rev-vdW-DF2 predicts that interstitially dissolved nitrogen just under the stepped (10-15) face of ruthenium (1.0 N/nm², most stable site at depth ≤ 2.15 Å) has a z(N) − z(top atoms of clean surface) of -0.79 Å, a r(N–nearest Ru) of 1.83 Å and a partial charge on N from Bader analysis of -0.88 e.
rev-vdW-DF2 predicts that the transition state for N diffusion into the stepped Rh(211) surface (9.9 nitrogen adatoms per square nanometer (7 per cell), all left on the surface but the most weakly bound, which is between its best surface site and its best buried site no deeper than 2.15 Å) (remark: a whole plane shifted sideways, so it may depend on the slab's size) has a z(N) − z(top atoms of clean surface) of -1.34 Å, a r(N–nearest Rh) of 1.93 Å, a distance from N to its nearest N neighbor in the adlayer of 2.71 Å and a partial charge on N from Bader analysis of -0.74 e.
rev-vdW-DF2 gives the TS for inward diffusion of N at Mo(100) (5.0 nitrogen adatoms per square nanometer (4 per cell), all left on the surface but the most weakly bound, which is between its best surface site and its best buried site no deeper than 2.15 Å) a z(N) − z(top atoms of clean surface) of -0.95 Å, a r(N–nearest Mo) of 1.93 Å, a distance from N to its nearest N neighbor in the adlayer of 3.88 Å and a partial charge on N from Bader analysis of -1.43 e.
rev-vdW-DF2 gives atomic nitrogen adsorbed on the Al–Rh-terminated (110) surface of RhAl (5.3 N/nm² adlayer (4 per cell), weakest-bound atom in its most stable position, in the presence of the other adatoms) (remark: metastable, as a structure with two adatoms bonded lies lower) a z(N) − z(top atoms of clean surface) of 1.09 Å, a r(N–nearest Al) of 1.84 Å, a r(N–nearest Rh) of 1.98 Å, a distance from N to its nearest N neighbor in the adlayer of 3.33 Å and a partial charge on N from Bader analysis of -1.59 e.
rev-vdW-DF2 gives atomic N on the Si-terminated MnP-type RhSi(011) surface (axes b < a < c, the most weakly bound atom of an adsorbed layer of 5.1 N atoms/nm² (4 per cell), with the others left on the surface, most stable site) (remark: metastable, as a structure with another adatom moved lies lower) a z(N) − z(top atoms of clean surface) of 0.96 Å, a r(N–nearest Si) of 1.74 Å, a r(N–nearest Rh) of 2.19 Å, a distance from N to its nearest N neighbor in the adlayer of 2.91 Å and a partial charge on N from Bader analysis of -1.68 e.
rev-vdW-DF2 gives atomic nitrogen adsorbed on the Si–Ti-terminated (0001) surface of Ti5Si3 (nitrogen coverage of 2.1 nm⁻², most stable position) a z(N) − z(top atoms of clean surface) of 0.74 Å, a r(N–nearest Ti) of 1.90 Å and a partial charge on N from Bader analysis of -1.39 e.